Simulation summary

Within PBE0-D3(BJ)//ωB97X-D3(BJ), the gas-phase ion-pair formation e⁻ + Ti(NH2)(NMe2)2 → Ti(NH2)(NMe2)⁺ + NMe2⁻ + e⁻ (remark: not checked against measurements) is found to have a minimum energy thermochemically required for the reaction at 0 K of 9.06 eV.
Within HSE06 on r²SCAN+rVV10 geometries, HfO₂ in the antipolar Pbca structure with a cation-site Zr doping level of 75% (fully relaxed, single Zr₂₄Hf₈O₆₄ SQS) is found to have a theoretical energy gap (counting any defect levels) of 5.55 eV.
Within PBE0-D3(BJ)//ωB97X-D3(BJ), the gas-phase silylation Rh(C2H4)2Cp + SiH4 → Rh(C2H4)2(SiH3) + CpH (remark: not checked against measurements; a lower saddle may exist) is found to have a ΔHTS (298 K, singlet, step 2 of 2, vs. separated reactants) of 93.4 kJ mol⁻¹.
the gas-phase dissociative ionization e⁻ + CF3CF=CHF → CHFCFCF2⁺ + F + 2 e⁻ (parent molecule: (Z)-1,2,3,3,3-pentafluoropropene) was studied in CCSD(T)//ωB97X-D3(BJ), where its minimum energy thermochemically required for the reaction at 0 K equals 13.08 eV.
gaseous GaMe3(OMe2) (name: (dimethyl ether)trimethylgallium) was studied in ωB97M-V//ωB97X-D3(BJ), where its C 2p component of the MO emptied upon vertical ionization equals 74 %, its Ga 4p component of the MO emptied upon vertical ionization equals 10 %, its H 1s component of the MO emptied upon vertical ionization equals 7 %, its C 2s component of the MO emptied upon vertical ionization equals 5 % and its RMS radius of the vertically ionized orbital equals 1.9 angstrom.
An O atom (bonded to 1 In and 2 Zn; 3.25 Å from the defect) at an O vacancy holding one H (charge +1; as H on metal; the missing O was bonded to 2 In and 2 Zn; nearest metals Zn at 1.8 Å, In at 2.2 Å, In at 2.4 Å, Zn at 2.6 Å and Zn at 3.0 Å) in amorphous In-Zn oxide (In:Zn = 1:3) was studied in LAK on r²SCAN geometries (remark: such values missed their lab check; a learned potential made the glass), where its ¹⁷O quadrupole coupling constant (C_Q) equals 3.21 MHz.
Within ωB97M-V//r²SCAN+rVV10, the reaction O-H* + O-Zr(C5H5)(NMe2)2* → (O)2Zr(C5H5)(NMe2)* + HNMe2 (later ligand exchange; following O-H* + ZrCp(NMe2)3 → O-Zr(C5H5)(NMe2)2* + HNMe2; the grafted Zr is bonded to one O and two OH of the surface) on α-phase Al₂O₃(0001) surface after hydroxylation, with an areal density of bridging OH of 15.3 nm⁻² (in-plane supercell area 1.37 nm²) (remark: r2SCAN+rVV10 missed its lab check on barriers; no saddle was found) is found to have an overall reaction barrier, maximum energy rise from any state to a subsequent state, including product desorption of 0.57 eV.
wurtzite GaN with Sr on 8.33% of the cation sites and Sn on 8.33% of the cation sites (stress-free, one quasi-random Ga40Sr4Sn4N48 cell) was studied in r²SCAN+rVV10, where its effective number of nearest neighbors of Ga equals 3.9, its mean bond distance of Ga to its bonded neighbours equals 1.956 angstrom, its effective number of nearest neighbors of Sr equals 4.0, its mean bond distance of Sr to its bonded neighbours equals 2.383 angstrom, its effective number of nearest neighbors of Sn equals 4.1 and its mean bond distance of Sn to its bonded neighbours equals 2.076 angstrom.
Within HSE06 ΔSCF on r²SCAN geometries, the boron self-interstitial (Bᵢ) in c-BN (charge +1, atom: N with 4 B at 1.43 to 1.63 Å, 1.4 Å from the defect) (remark: such values missed their lab check) is found to have a N 1s core-level binding energy shift from the defect-free crystal of 0.91 eV.
Within HSE06, an O vacancy near the interface of amorphous HfO2 on amorphous InGaZn4O7 (4.0 Å into the amorphous InGaZn4O7 from interface 2, at a site bonded to 1 Ga + 2 Zn) (remark: one site in one model) is found to have a total spin moment in charge state +2 of 0.00 Bohr magnetons and a minimum zinc–zinc separation across the vacancy in the +2 charge state of 3.73 angstrom.
AlH(iPr-amd) adsorbed on Al/Ni-terminated NiAl(110) (iPr-amd: N,N'-diisopropylacetamidinate) was studied in RPBE//rev-vdW-DF2 (remark: the same calculation in rev-vdW-DF2 missed its lab check), where its formation energy ΔEf with respect to solid aluminum and gaseous CH₄, NH₃ and H₂ equals 6.86 eV.
Within r²SCAN+rVV10, tetragonal (P42/nmc) ZrO2 with N on 6.25% of the anion sites and compensating vacancies on 3.12% of the O sites (stress-free, Zr32O58N4 cell) is found to have a unit-cell volume per cation site of 33.40 Å³.